Computed values

## Tm4O7BCl [P21/c], europium dopant on a thulium site (EuTm), site 4e at 0.32 0.61 0.78, in the growth that favours it most
r2SCAN with HSE06 band edges results
E_form (EF at midgap): 0.26 eV